Crystal & Space group & Functional & Cell volume per atom [Å^3/atom] \\
\hline
Ga₃InN₃As & P3m1 & hybrid DFT (HSE06) & 15 \\
Zr2SiPTe2 & P-4m2 & rVV10 & 23 \\